{"formula": "loss of CO from TaF5(CO) to give TaF5 in the gas phase", "xc": "ωB97M-V//ωB97X-D3(BJ)", "remark": "not checked against measurements", "BDE at 0 K [eV]": 0.38}
{"formula": "gas-phase dissociative ionization e⁻ + SnMe2(NH2) → SnMe2 + NH2⁺ + 2 e⁻", "xc": "r2SCAN-D4//ωB97X-D3(BJ)", "remark": "not checked against measurements", "thermodynamic threshold (T = 0 K) [eV]": 13.22}